Computed values

When NbGa3/indium arsenide (100) is calculated with DFT (r2SCAN), the areal energy density of the interface is 1.38 J m-2.

We ran DFT (r2SCAN) on nickel monoaluminide/diamond(100) and found that its areal energy density of the interface is 4.23 J m-2.

When TaCr2 on AlP(110) is calculated with DFT (r2SCAN), the areal energy density of the interface is 1.28 J m-2.

When LaRh3/4H-SiC(000-1) is calculated with DFT (r2SCAN), the areal energy density of the interface is 0.41 J m-2.

When α-FeSi2/silicon(111), with interfacial Se is calculated with DFT (r2SCAN), the areal energy density of the interface is 1.33 J m-2.

We ran DFT (r2SCAN) on Al on InAlP2(001) and found that its areal energy density of the interface is 0.80 J m-2.

When pentatitanium trisilicide/silicon(100), with interfacial La is calculated with DFT (r2SCAN), the areal energy density of the interface is 0.66 J m-2.

We ran DFT (r2SCAN) on VPt/diamond(100) and found that its areal energy density of the interface is 3.87 J m-2.

When VPt3 on AlP(001) is calculated with DFT (r2SCAN), the areal energy density of the interface is 0.13 J m-2.

When TaV2/Ga2AsSb(110) is calculated with DFT (r2SCAN), the areal energy density of the interface is 0.16 J m-2.

When VH2 on AlN(0001) is calculated with DFT (r2SCAN), the areal energy density of the interface is 1.25 J m-2.

We ran DFT (r2SCAN) on ScCu on ZnTe(110) and found that its areal energy density of the interface is -0.68 J m-2.

We ran DFT (r2SCAN) on Cr on Si(111) and found that its areal energy density of the interface is 0.82 J m-2.

We ran DFT (r2SCAN) on VNi2 on c-BN(001) and found that its areal energy density of the interface is 3.64 J m-2.

When NbRh/zinc sulfide (110) is calculated with DFT (r2SCAN), the areal energy density of the interface is 0.79 J m-2.

When Ti3Cu4 on Si(110) is calculated with DFT (r2SCAN), the areal energy density of the interface is -0.04 J m-2.